Simulation summary

Crystal & Space group & System & Theory & Remark & Result \\
\hline
Au4Cu5Ti & No. 12 & - & LDA & doubtful: it includes the strain energy of another functional's geometry & alloy formation enthalpy from the C2/m parent compounds TiAu9 and TiCu9 -35.69 meV atom⁻¹ \\
double perovskite WLaMgNaO6 & No. 12 & Na-site Sr (Sr_Na), 1 in 4 & DD-RSH-CAM & - & calculated energy gap between occupied and unoccupied states 0.000 eV; total spin moment per cell 1 μ_B; largest atomic spin magnetic moment 0.229 μ_B \\
SiTe & No. 5 & sheet, 1 layer & HSEsol & doubtful: this k-mesh is coarse for a metal & ionization potential 4.60 eV \\
D03 Fe3Ga & Fm-3m & Ge substituting for Fe (next to 8 Fe), 8.33% Ge & v2-sregTM & - & average DOS within approximately ±0.4 eV of the Fermi level 0.894 states/eV per atom; spin polarization ratio near the Fermi energy -33.25 %; total spin moment per cell 20.98 μ_B; largest atomic spin magnetic moment 2.493 μ_B \\
alpha-V2O5 & No. 59 & O-site H (H_O) (1-fold site), 10% H & PBEsol & - & total spin moment per cell 0.992 μ_B; largest atomic spin magnetic moment 0.420 μ_B \\
HgCd2SSe2 & No. 36 & - & r2SCAN+SOC & doubtful: it includes the strain energy of another functional's geometry & ΔEf -0.60 eV per atom \\
BiInAg4 & No. 216 & neutral Bi-on-Ag antisite (Bi_Ag), 24-atom cell, from the pure elements & N12 & - & energy of formation 0.38 eV \\
NiSe & R-3m & sheet, 4 layers & optB86b-vdW & - & average DOS within approximately ±0.2 eV of the Fermi level 0.764 states/eV per atom \\
Sn2S3Se & - & Se-site Sb (Sb_Se) in a sheet, 1 in 6 & r2SCAN+D3(BJ)-ATM & - & substitution energy 2.21 eV \\
BiScSb2Se6 & No. 8 & - & MACE-MPA-0+D3(BJ) (machine-learned potential) & - & B0 35 GPa \\
PtHf3Se8 & No. 12 & sheet, 1 layer & r2SCAN+D3(BJ)-ATM & - & cleavage energy Ecl 0.27 J/m^2 \\
InSbS3 & No. 12 & - & rVV10 & - & average volume per atom 25.3 A^3/atom \\